First-principles data

Ta adatom on fcc Ir(100), one per surface cell, slab cell with in-plane area A = 118 Å^2 / LAK + Boltzmann transport (remark: the same calculation in r2SCAN missed its lab check) / 1 - p (0 for a specular surface): 0.447 / slope of film resistivity versus inverse thickness per surface, thick-film limit: 3.35 μΩ cm nm / σd (diffuse scattering, per defect): 21.4 Å² / Δ(ρd) at 1 defect/nm², relative to the clean surface: 1.60 μΩ cm nm
Al-terminated L12 Al3Sc(100) with one adsorbed O atom per cell, slab cell with in-plane area A = 134 Å^2 / r²SCAN + Boltzmann transport (remark: this method missed its lab check on pure metals) / 1 - p (0 for a specular surface): 0.278 / slope of film resistivity versus inverse thickness per surface, thick-film limit: 7.45 μΩ cm nm / σd (diffuse scattering, per defect): 34.7 Å² / Δ(ρd) at 1 defect/nm², relative to the clean surface: 9.30 μΩ cm nm
bcc Mo(100) with a flat, clean surface, primitive surface cell / PBEsol + Boltzmann transport (remark: the same calculation in r2SCAN missed its lab check; the bare face reconstructs in a wider cell) / 1 - p (0 for a specular surface): 0.718 / slope of film resistivity versus inverse thickness per surface, thick-film limit: 8.80 μΩ cm nm / complement of the specularity parameter, 1 - p, before structural relaxation (0 for specular scattering): 0.651 / resistivity increase due to surface scattering times film thickness, per surface, for thick films with specularity set to zero: 12.25 μΩ cm nm
clean, flat fcc Cu(100) surface, slab cell with in-plane area A = 102 Å^2 / LAK + Boltzmann transport (remark: the same calculation in r2SCAN missed its lab check) / 1 - p (0 for a specular surface): 0.007 / slope of film resistivity versus inverse thickness per surface, thick-film limit: 0.08 μΩ cm nm / complement of the specularity parameter, 1 - p, before structural relaxation (0 for specular scattering): 0.005 / resistivity increase due to surface scattering times film thickness, per surface, for thick films with specularity set to zero: 11.40 μΩ cm nm
Hf-terminated CuAl2-type Hf2Si(101) with a flat, clean surface, cut with its top layer 0.38 Å above the next (Si) layer, primitive surface cell / PBEsol + Boltzmann transport (remark: the same calculation in r2SCAN missed its lab check on pure metals) / 1 - p (0 for a specular surface): 0.651 / ⟨Δρ·d⟩ per surface, average over current directions, thick film: 37.92 μΩ cm nm / excess resistivity × film thickness per surface, thick-film limit, for current flow along [010]: 27.96 μΩ cm nm / excess resistivity × film thickness per surface, thick-film limit, for current flow along [101̄]: 47.83 μΩ cm nm / complement of the specularity parameter, 1 - p, before structural relaxation (0 for specular scattering): 0.660 / resistivity increase due to surface scattering times film thickness, per surface, for thick films with specularity set to zero: 58.22 μΩ cm nm
L12 Al3Lu(111) with a flat, clean surface, slab cell with in-plane area A = 120 Å^2 / r²SCAN + Boltzmann transport (remark: this method missed its lab check on pure metals) / 1 - p (0 for a specular surface): 0.641 / slope of film resistivity versus inverse thickness per surface, thick-film limit: 14.07 μΩ cm nm / complement of the specularity parameter, 1 - p, before structural relaxation (0 for specular scattering): 0.663 / resistivity increase due to surface scattering times film thickness, per surface, for thick films with specularity set to zero: 21.96 μΩ cm nm
hcp ruthenium (101̄0) surface beneath a thin melt-quenched layer of SiO₂, overlayer of 39 atoms/nm², averaged over 2 samples, substrate cut with a first interlayer spacing of 0.78 Å, surface cell area 92 Å² / PBEsol + Boltzmann transport (remark: the same calculation in r2SCAN missed its lab check; a learned potential made the layer) / 1 - p (0 for a specular surface): 0.807 / ⟨Δρ·d⟩ per surface, average over current directions, thick film: 5.47 μΩ cm nm / excess resistivity × film thickness per surface, thick-film limit, for current flow along [12̄10]: 7.15 μΩ cm nm / excess resistivity × film thickness per surface, thick-film limit, for current flow along [0001]: 3.79 μΩ cm nm
CsCl-structure NiAl(100) (Al-terminated) with one Ni_ads per cell, slab cell with in-plane area A = 131 Å^2 / r²SCAN + Boltzmann transport (remark: this method missed its lab check on pure metals) / 1 - p (0 for a specular surface): 0.238 / slope of film resistivity versus inverse thickness per surface, thick-film limit: 2.70 μΩ cm nm / σd (diffuse scattering, per defect): 28.3 Å² / Δ(ρd) at 1 defect/nm², relative to the clean surface: 3.21 μΩ cm nm